First-principles data

Sr$_{2}$CrReO$_{6}$ [Fm$\bar{3}$m, #225], (100)-oriented surface, terminated by Sr$_{2}$O$_{2}$ over CrReO$_{4}$
functional: r2SCAN
E$_{vac}$ − E$_{F}$: 2.02 eV

CePd2As2 [I4/mmm], (101) surface, ending in Ce over Pd
functional: r2SCAN
E$_{vac}$ − E$_{F}$: 3.16 eV

W$_{2}$N$_{3}$ [P6$_{3}$/mmc, #194], (0001)-oriented surface, terminated by N over W
functional: r2SCAN+rVV10
E$_{vac}$ − E$_{F}$: 7.21 eV

La$_{2}$Zn$_{17}$ [R$\bar{3}$m, #166], (11$\bar{2}$0)-oriented surface, terminated by La$_{2}$Zn$_{5}$ over 2 Zn
functional: r2SCAN
E$_{vac}$ − E$_{F}$: 3.50 eV